When RbCd2BO3Cl2 [R32] is calculated with LDA, the cell volume per atom is 23.5 Å³/atom.

We ran TPSS on Cu<sub>2</sub>WV [Cmmm, no. 65] and found that its cell volume per atom is 13.0 Å³/atom.